{"formula": "hemimorphite (Zn4Si2O7(OH)2·H2O)", "xc": "RPBE", "bulk modulus B_0 [GPa]": 72, "observed": "bulk modulus = 70 GPa (hemimorphite, isothermal, Birch-Murnaghan fit with pressure derivative fixed at 4, X-ray diffraction)"}